Compound & Space group & Theory & Bulk modulus [GPa] \\
\hline
ordered In0.75Ga0.25P & #215 & PBEsol & 71 \\